Simulation summary

compound  case  theory  intrinsic atomic orbital charge on Bi [e]  mean intrinsic atomic orbital charge per NH2OH ligand [e]  mean intrinsic atomic orbital charge per water ligand [e]  intrinsic atomic orbital charge on the most positive H [e]
[Bi(NH2OH)2(H2O)6]³⁺ dissolved in water  distorted dodecahedral, singlet, ligand bound by 2 O on N, protonated at amine N ×2; ligand, in any protonation state: hydroxylamine  ωB97M-V/SMD//B3LYP-D4 with no outer waters  1.78  0.26  0.12  0.433